First-principles data

Task: estimate the r2SCAN result for an O atom (bonded to 3 Ga; 2.69 Å from the defect) (the lower in coupling of 2 such) at an O vacancy (charge +2; the missing O was bonded to 3 Ga; nearest metals Ga at 1.9 Å, Ga at 2.4 Å, Ga at 2.7 Å, Ga at 3.0 Å and Ga at 3.2 Å) in Ga2O3 in the amorphous phase (remark: such values missed their lab check; a learned potential made the glass).
Answer: quadrupole coupling C_Q of ¹⁷O 5.42 MHz and field-gradient asymmetry η 0.23

Task: estimate the LAK on r2SCAN geometries result for an O atom (bonded to 1 In and 2 Ga; to 2 In and 2 Ga without the defect; 2.89 Å from the defect) at an O vacancy (charge 0; the missing O was bonded to 1 In and 2 Ga; nearest metals Ga at 1.7 Å, In at 1.8 Å, Ga at 2.4 Å, Ga at 3.4 Å and Ga at 3.4 Å) in amorphous indium gallium oxide with an atomic In:Ga ratio of 1:2 (remark: such values missed their lab check; a learned potential made the glass; it may ionize in a larger cell).
Answer: quadrupole coupling C_Q of ¹⁷O -3.12 MHz

Q: What does LAK on r2SCAN geometries give for an O atom (of a hydroxyl; neighbours In at 2.13 Å (which has 5 O), In at 2.14 Å (6 O); H at 0.977 Å; 0.98 Å from the defect) at interstitial H (charge +1; as a hydroxyl; nearest metals In at 2.6 Å, In at 2.8 Å, In at 2.8 Å, Ga at 3.3 Å and In at 3.6 Å) in amorphous indium gallium oxide with an atomic In:Ga ratio of 2:1 (remark: such values missed their lab check; a learned potential made the glass)?
A: The quadrupole coupling C_Q of ¹⁷O is 7.15 MHz and the field-gradient asymmetry η is 0.63.

Q: What does r2SCAN give for an O atom (bonded to 3 In and 1 Zn; 2.36 Å from the defect) at an O vacancy with two H 4.3 Å away (charge 0; as two H on metals; the missing O was bonded to 4 In; the metals nearest to the vacant site are In at 2.2 Å, In at 2.7 Å, In at 2.7 Å, In at 2.9 Å and Zn at 3.0 Å) in amorphous indium zinc oxide with an atomic In:Zn ratio of 1:2 (remark: such values missed their lab check; a learned potential made the glass; includes a lasting rearrangement of the glass)?
A: The quadrupole coupling C_Q of ¹⁷O is 2.42 MHz and the field-gradient asymmetry η is 0.43.

Task: estimate the r2SCAN result for an O atom (bonded to 2 In, 1 Ga and 1 Zn; to 1 In, 1 Ga and 1 Zn without the defect; 2.75 Å from the defect) at interstitial H (charge -1; as H on metal; nearest metals In at 1.8 Å, In at 2.0 Å, Zn at 2.4 Å, Zn at 2.7 Å and In at 3.2 Å) in amorphous multicomponent oxide with In, Ga and Zn cations in a mole ratio of 2:1:2 (remark: such values missed their lab check; a learned potential made the glass; usually not the lowest form at this charge).
Answer: quadrupole coupling C_Q of ¹⁷O 1.93 MHz and field-gradient asymmetry η 0.41

Task: estimate the r2SCAN result for an O atom (bonded to 2 In, 1 Ga and 1 Zn at 2.01 to 2.19 Å) in amorphous In-Ga-Zn oxide (In:Ga:Zn = 3:2:1) (defect-free, quenched sample 5) (remark: such values missed their lab check; a learned potential made the glass).
Answer: quadrupole coupling C_Q of ¹⁷O -2.90 MHz and field-gradient asymmetry η 0.48

Q: What does LAK on r2SCAN geometries give for an O atom (bonded to 2 In and 1 Zn; 3.59 Å from the defect) at an O vacancy holding two H (charge +2; as one H on metal and a hydroxyl; the missing O was bonded to 3 In; nearest metals In at 2.0 Å, In at 2.3 Å, In at 2.7 Å, Zn at 2.8 Å and In at 3.5 Å) in amorphous indium zinc oxide with an atomic In:Zn ratio of 5:1 (remark: such values missed their lab check; a learned potential made the glass)?
A: The quadrupole coupling C_Q of ¹⁷O is 3.41 MHz.

Q: What does r2SCAN give for an O atom (bonded to 1 In and 3 Zn; 2.20 Å from the defect) at interstitial H (charge +1; as a hydroxyl; nearest metals In at 2.5 Å, Zn at 2.5 Å, Zn at 2.6 Å, Zn at 2.8 Å and Zn at 2.8 Å) in amorphous indium zinc oxide with an atomic In:Zn ratio of 1:5 (remark: such values missed their lab check; a learned potential made the glass; includes a lasting rearrangement of the glass)?
A: The quadrupole coupling C_Q of ¹⁷O is -3.31 MHz and the field-gradient asymmetry η is 0.36.